{"formula": "monoclinic Ba₂GeP₂", "sg": "P2₁/c, #14", "xc": "r2SCAN+rVV10", "energy of formation [eV per atom]": -1.07}
{"formula": "orthorhombic Ni₃S₂", "sg": "Cmcm, #63", "experimental value": "Ni3S2 (hexagonal, R32): formation enthalpy -216.3 kJ/mol, or -0.4484 eV/atom (298 K)", "xc": "DFT-r2SCAN", "energy of formation [eV per atom]": -0.29}